First-principles data

- hexagonal Ga1 Ir1 Ni1 Sc1 (P6$_3$mc, hexagonal): PBEsol N(E) within ~0.2 eV of E$_F$ 0.585 states/eV per atom
- tetragonal Al5 Nb1 Rh4 (P4/mmm, tetragonal): BLYP N(E) within ~0.2 eV of E$_F$ 0.325 states/eV per atom
- tetragonal Co1 Fe1 Pd6 (P4/mmm, tetragonal): EAM (force field) lowest q = 0 optical phonon frequency ν$_{opt}$ (minus sign if imaginary) 100.2 cm-1
- Ti7Ni6 (R-3m), +0.75% biaxial strain in the (0001) plane: MEAM (force field) energy relative to the unstrained structure 1.440 meV atom⁻¹, mean in-plane stress σ$_∥$ (positive = tensile) 2.212 GPa
- cubic S1 Si1 Sr3 (Pm-3m, cubic): BEEF-vdW formation enthalpy -0.79 eV per atom
- tetragonal O1 S1 Sb1 (I4/mmm, tetragonal): PBEsol formation enthalpy -0.75 eV per atom
- Pt2Ni (Immm), spins ferromagnetic: WC N(E) within ~0.4 eV of E$_F$ 1.530 states/eV per atom, spin polarization around the Fermi energy -30.17 %, largest single-site spin moment (m$_{max}$) 0.755 μ_B
- monoclinic Cd1 Se4 Zn1 (P2$_1$/c, monoclinic), under +2.25% shear between [001] and [010]: CAM-B3LYP calculated direct band gap 4.619 eV